{"compound": "ordered BaZr0.5Ti0.5O3", "space_group": "Fm-3m", "method": "DFT-LDA", "remark": "doubtful: it includes the strain energy of another functional's geometry", "energy per atom referenced to the P4/mmm structure [meV atom⁻¹]": -21.07}